DFT results

- mercury vanadium oxide HgV2O6 [Pbca, no. 61]: r²SCAN+D4 maximum acousto-optic figure of merit M2 for longitudinal waves 18.76 10⁻¹⁵ s³/kg, highest value of the Brillouin figure n⁷p²/(ρv) 704.9 10⁻⁹ m² s/kg, mean refractive index change per unit pressure 11.22 10⁻³ per GPa, maximum stress-optic coefficient 17.2 per TPa
- Ba2ErCl7 [P21/c]: r²SCAN+rVV10 maximum acousto-optic figure of merit M2 for longitudinal waves 10.55 10⁻¹⁵ s³/kg, highest value of the Brillouin figure n⁷p²/(ρv) 215.7 10⁻⁹ m² s/kg, mean refractive index change per unit pressure 16.11 10⁻³ per GPa, maximum stress-optic coefficient 3.30 per TPa